Computed values

Crystal  Space group  Case  Method  Result  observed
BaCrAlO$_{4}$  C2  -  PBE+U  formation energy per atom -2.87 eV atom⁻¹  -
CuAuO2  R-3m  -  DFT-PBEsol  ρ 8.664 g/cm3; mean nearest-neighbor separation 1.891 Å; lattice parameter a 3.475 Å; c-axis length 16.09 Å; ⟨d$_{NN}$⟩ (Au site, 6-fold coordination) 2.195 Å  -
zinc-blende aluminum monophosphide  F$\bar{4}$3m  uniaxial strain ε = +1.5% along [001]  DFT-PBE  lowest zone-center optical phonon frequency (negative if imaginary) 423.3 cm⁻¹; ε$_{∞}$ (isotropic average) 8.175; direction-averaged n(0) 2.859; birefringence (n$_{e}$ − n$_{o}$) 0.019  unstrained AlP (F-43m): electronic permittivity = 7.5 (300 K); unstrained AlP (zincblende, F-43m): refractive index = 3 (at 500 nm)
Li$_{2}$Ni$_{3}$SbO$_{8}$  R$\bar{3}$m  biaxial ε$_{∥}$ = +3%, (0001) plane  MACE-MPA-0 (machine-learned potential)  E$_{strain}$ 12.26 meV/atom; ⟨σ$_{∥}$⟩ (tension positive) 6.048 GPa  -
WMoS$_{4}$  -  nanosheet  DFT-PBEsol  hole effective mass m$_{h}$* harmonically averaged over directions 0.487 mₑ  -
Ga$_{2}$SeS  P$\bar{6}$m2  biaxial ε$_{∥}$ = -2.4%, (0001) plane  rev-vdW-DF2  hole effective mass m$_{h}$* harmonically averaged over directions 0.353 mₑ; E$_{strain}$ 11.12 meV/atom; ⟨σ$_{∥}$⟩ (tension positive) -3.175 GPa  -
PbIn$_{2}$ZrO$_{6}$  R32  under an applied pressure of 1.5 GPa  HSE06@PBE  computed smallest direct gap 3.494 eV  -
TbYNi$_{4}$  F$\bar{4}$3m  biaxial ε$_{∥}$ = +2%, (001) plane  DFT-PBEsol  mean atomic volume 14.8 Å³ per atom  -